DFT results

We ran SevenNet-0 (machine-learned potential) on FePt₃Ni₂ (space group Cmmm, No. 65) and found that its volume is 13.5 Å³/atom.